Computed values

We ran r2SCAN+D3 on tetragonal NbCo₂ (space group No. 139) and found that its magnetic moment per atom is 0.00 μB/atom.

When monoclinic SiCO₄ (space group No. 13) is calculated with r2SCAN+rVV10, the calculated direct gap E_g^dir is 6.08 eV.

When alpha-LiAlO₂ (space group No. 166) is calculated with DFT (r2SCAN), the ρ_calc is 3.42 g/cc, the signed distance to the hull of all other phases (positive above) is -82 meV/atom and the atomization energy per atom is 5.68 eV per atom. Measurements on LiAlO2 (R-3m) find a density of 3.401 g/cm³ (α).

When trigonal ordered Co₂Ge₀.₅Si₀.₅ (space group No. 156) is calculated with DFT (r2SCAN), the ρ_calc is 8.47 g/cc, the signed distance to the hull of all other phases (positive above) is 60 meV/atom, the atomization energy per atom is 4.71 eV per atom and the density of states at the Fermi level is 0.57 per eV per atom.